Simulation summary

| formula | space group | system | functional | formation energy [eV per atom] |
|---|---|---|---|---|
| titanium lead boride (TiPbB) | P6₃/mmc | nonmagnetic calculation | DFT (r2SCAN) | -0.5 |
| Mg3FeS4 | Pm-3m | - | DFT (r2SCAN) | -1.3 |
| PtRh2O4 | R-3m | - | DFT (r2SCAN) | -0.7 |
| lutetium gold telluride (LuAuTe₂) | P-3m1 | - | r2SCAN+rVV10 | -0.8 |
| lithium tantalum oxide (LiTaO₂) | P6₃/mmc | - | DFT-PBE | -2.4 |
| strontium palladium oxide (SrPdO₃) | Pnma | - | DFT (r2SCAN) | -1.6 |
| Ta₂NiBe₃ intermetallic | P6₃/mmc | - | DFT (r2SCAN) | -0.3 |
| NaClF₆ | C2/m | - | PBE0 | -1.0 |